Calculated properties

When a neutral Cu interstitial in Ga6As5Sb [Pm] (48-atom cell) is calculated with HSE06, the calculated widest gap near the Fermi level is 0.706 eV and the calculated gap between filled and empty levels is 0.000 eV.